DFT results

| Compound | Symmetry | System | Method | Total magnetic moment per atom [Bohr magnetons per atom] |
|---|---|---|---|---|
| VSnS4 | P2/m | - | PBE+D3(BJ) | 0.13 |
| Cs2TlNiF6 | Fm-3m | at 10 GPa | GGA-PBEsol | 0.10 |
| Na3FeO4 | Pmn21 | +1.6% isotropic strain within the (001) plane | HSE03 | 0.38 |
| Cu3FeNi2O6 | C2/m | - | r²SCAN | 0.58 |